Computed values

Calculations on an isolated sheet of AgGaP₂Se₆ (P-31c, no. 163) (2 layers) with HSE12 yield an ionization potential of 6.3 eV. Calculations on the (010) surface of Rb2PdO2 (Cmc21) (22.3 Å film) with hybrid DFT (HSE06) yield an ionization potential of 2.5 eV.